Computed values

crystal	symmetry	system	theory	remark	result
HfZr2TiO8	C222	-	hybrid DFT (HSE06)	-	a-axis lattice constant 5.554 Å; lattice constant b 10.41 Å; length of lattice vector c 5.561 Å; theoretical density 5.546 g/cm^3; mean nearest-neighbour (NN) spacing 2.005 Å; mean interatomic distance between oxygen and its 3 nearest neighbouring atoms 2.053 Å
BaSrAu4	Immm	(100) surface, 4.7 Å film	DFT (r2SCAN)	doubtful	work function Φ 3.6 eV
MnRh$_{5}$Cu$_{2}$	I4/mmm, #139	neutral Rh on the Mn site, supercell of 32 atoms	DFT (r2SCAN)	-	DOS within ~0.4 eV of E$_{F}$ 1.078 states/eV per atom; spin polarization near the Fermi level 21.44 %; total spin magnetic moment of the cell 7.566 Bohr magnetons; highest spin magnetic moment among all atomic sites 3.704 Bohr magnetons
ordered PdIn$_{0.75}$Al$_{0.25}$	P4/mmm, #123	Mg substituting for In (next to 1 Al, 5 In and 8 Pd), 1 out of 12	hybrid DFT (HSE06)	-	DOS within ~0.4 eV of E$_{F}$ 0.243 states/eV per atom